DFT (PBEsol) gives ZrO2 (polar orthorhombic, No. 29) doped with Y and V on 6.25% and 6.25% of the cation sites respectively (zero external stress, one special quasi-random Zr28Y2V2O64 cell, domain-wall-free switching with interchange of the spacer and polar layers) (remark: the same calculation in r2SCAN+rVV10 missed its lab check; real films switch at far lower fields) an intrinsic coercive field from max. dE/dP along the path, forward switching of 6.8 MV/cm and a homogeneous-switching coercive field from the path's steepest slope, backward of 5.5 MV/cm.

rev-vdW-DF2//r²SCAN+rVV10 predicts that the etch step *CoF + *F → CoF2(g) (the Co is an adatom, and takes F from the terrace) on Co(0001) with 10.7 F/nm² on the terrace (0.84 nm² surface cell) (remark: not checked against measurements; no saddle was found; the open-shell product is less sure) has a max_(i<j) (Ej − Ei) along the reaction path, including desorption of 1.65 eV.

r²SCAN+rVV10 gives a restructured hexagonal La2O3(0001) surface, hydroxylated with OH groups, onto which 6.7 HF per nm² have been adsorbed (1.20 nm² surface cell) (remark: a rebuilt layer, which a real surface needn't reach) a broken back-bond count per simulation cell of 13.

r2SCAN meta-GGA gives an Al dopant on a B site (Al_B) in hexagonal HfB2 (P6/mmm) (remark: not checked against measurements; may not be converged with the cell's size) a solution energy of Al relative to bulk Al and bulk B of 3.88 eV.

r²SCAN with semicore states gives a Zn atom (bonded to 4 O at 1.96 to 2.03 Å) in Ga-Zn-O in the amorphous phase (Ga:Zn at. ratio 1:5) (pristine structure from quench run 3) (remark: such values missed their lab check; a learned potential made the glass) a ⁶⁷Zn NMR quadrupolar coupling parameter C_Q of -24.0 MHz.

ωB97M-V/SMD//B3LYP-D4 gives the solution-phase oxidation by HO2⁻ of the Ge–Si linkage in Ge(SiH3)F2–SiH3 (a cluster mimicking SiGe, with water as solvent) (3 further explicit waters, etchant at 1 mol/L, a third alternative to the lowest path found, multistep oxidation) (remark: this method missed its lab check; rough, as a constrained structure stands in for a saddle; ωB97M-V's barriers for Ge and SiGe are far above those from measured etch rates) a ΔG‡(25 °C, largest rise from reactants or any earlier minimum) of 63.7 kJ/mol.

optB88-vdW on rev-vdW-DF2 geometries predicts that an ordered monolayer of C6H6O (R-OH → RO* + ½ H2, R = phenyl) on bare Al(111) (3.63 molecules per nm², 1 per cell) (remark: not checked against measurements; a thicker slab binds a little more weakly) has a reaction energy per molecule relative to the uncoated surface and gas-phase molecules (negative = favorable) of -1.59 eV.

r2SCAN meta-GGA predicts that the F-43m GaSb host with zinc incorporated at 1.56% of the gallium lattice positions (2.7×10²⁰ cm⁻³) (periodically repeated neutral dopants, r2SCAN+rVV10 lattice constants of the pristine host, site symmetry -43m) (remark: not checked against measurements) has an interatomic distance from Zn averaged over its first nearest neighbors (1NN) of 2.599 Å, a magnitude of the Zn off-centring from the lattice site of 0.00 Å and a mean bond distance between the atom to be replaced and its first neighbours in the perfect host crystal of 2.643 Å.

DD-PBE0 on HSE06 geometries gives a Sc dopant on a Ga site complexed with a missing Ga atom (Sc_Ga–v_Ga) in GaN (charge -2, spin 1/2, about C1 symmetry, nucleus: Ga with 4 N at 1.92 to 1.95 Å, 1.93 Å from the atom with the most spin) an e²qQ/h for ⁶⁹Ga of -13.9 MHz and a ∫(ρ↑ − ρ↓) dV over the atom's Voronoi cell of -0.002 electrons.

CCSD(T)//ωB97X-D3(BJ) predicts that the gas-phase dissociative electron attachment e⁻ + InMe(OtBu) → In(OtBu) + CH3⁻ (remark: not checked against measurements) has a thermodynamic threshold (T = 0 K) of 0.55 eV.

HSE06 hybrid DFT gives a P dopant on a Si site complexed with an Y dopant on a Hf site (P_Si–Y_Hf) in tetragonal HfSiO4 (I4_1/amd) (energetically preferred configuration in each charge state) (remark: not checked against measurements) a lowest eigenvalue of the elastic dipole tensor in charge state 0 (positive for lattice expansion) of 5.7 eV, a second-largest principal component of the elastic dipole tensor for charge state 0 (positive if the defect expands the lattice) of 10.8 eV and a largest principal value of the elastic dipole tensor in charge state 0 (positive for lattice expansion) of 10.8 eV.

r2SCAN meta-GGA predicts that interstitial O near the interface of amorphous Al2O3 on amorphous InGaZnO4 (0.5 Å into the amorphous InGaZnO4 from interface 2, bonded to 1 O + 1 Zn at charge +2, bonded to 1 Al + 2 In + 1 Zn at charge -2) (remark: one site in one model; includes a wider rearrangement of the stack; not converged with the cell's size; its depth differs with its charge; the same calculation in HSE06 missed its lab check) has a U_eff (q = -1) of -0.39 eV.